DFT-r2SCAN gives BiP3Se2Te4 in Imm2 (pressurized to 2 GPa) a lattice constant a of 3.996 Å, a lattice constant b of 5.853 Å, a lattice constant c of 21.10 Å, a density of 6.531 g/cm³, a mean distance to the nearest neighbour of 2.781 Å and a shortest distance from Se to its first shell of neighbours of 2.824 Å.